{"formula": "BaSrTi2O6", "sg": "P63/mmc, no. 194", "xc": "DD-r²SCANH with spin-orbit coupling", "minimum direct energy gap less the fundamental gap with the dielectric-dependent hybrid DD-r²SCANH [eV]": 0.00}